1. near-interface Ga_Si in an a-SiO2/a-InGaZnO4 stack, 5.7 Å deep in the a-SiO2 layer measured from interface 1, bonded to 4 O: HISS (remark: one site in one model; shallow levels aren't counted) equilibrium charge state for EF = E_VBM of a-InGaZnO4 1 e, charge state of lowest formation energy at the conduction band minimum of amorphous InGaZnO4 -1 e
2. an O vacancy with added S near the interface of amorphous Al2O3 on amorphous InGaZnO4, 2.4 Å into the amorphous InGaZnO4 from interface 1: TASK (remark: one site in one model; shallow levels aren't counted; the passivant doesn't stay bonded at the defect; includes a wider rearrangement of the stack; a more oxidized form may be more stable; a charge that is stable in HSE06 wasn't tried in r2SCAN) equilibrium charge state for EF = E_VBM of a-InGaZnO4 6 e
3. defect complex of an oxygen vacancy and an added hydrogen atom near the a-HfO2/a-InGaZnO4 heterointerface, at a depth of 6.3 Å in amorphous InGaZnO4 from interface 1: HISS (remark: one site in one model; shallow levels aren't counted; the passivant doesn't stay bonded at the defect; includes a wider rearrangement of the stack; its depth differs with its charge) equilibrium charge state for EF = E_VBM of a-InGaZnO4 3 e, charge state of lowest formation energy at the conduction band minimum of amorphous InGaZnO4 1 e